Computed values

r²SCAN run on CuGaW2O8 (P2) finished: electron band mass = 1.76 m_0
optB88-vdW run on ordered Mo0.5W0.5S2 (P-6m2), (0001)-plane biaxial strain: +1.6%, cell clamped out of plane finished: electron band mass = 0.66 m_0
GGA-PBEsol run on Sr2ZrSnO6 (P4/m) finished: electron band mass = 0.44 m_0
r²SCAN run on As3PS12Zr2 (Pm) finished: electron band mass = 0.87 m_0
r²SCAN run on NbO6Pb2Sb (Amm2), biaxially strained by +2.4% in the (001) plane finished: electron band mass = 0.72 m_0
GGA-PBEsol run on O6PbSr2Ti (P4/mmm) finished: electron band mass = 0.17 m_0
GGA-PBEsol run on La2ScAlO6 (P4/mmm) finished: electron band mass = 0.55 m_0
optB86b-vdW run on Ta2O5 (ditantalum pentoxide) (C2/m), biaxially strained by +2% in the (100) plane finished: electron band mass = 0.71 m_0
GGA-PBEsol run on MgZnPI (P3m1), at 8 GPa finished: electron band mass = 0.20 m_0
GGA-PBEsol run on ordered AlAs0.25Sb0.75 (Amm2) finished: electron band mass = 0.11 m_0
GGA-PBE run on Ba2HfPbO6 (P4/mmm) (remark: doubtful: the gap is so narrow that the bands may be inverted) finished: electron band mass = 0.16 m_0
GGA-PBE run on Cs4RhCuC4 (P-3m1) (remark: doubtful) finished: electron band mass = 0.47 m_0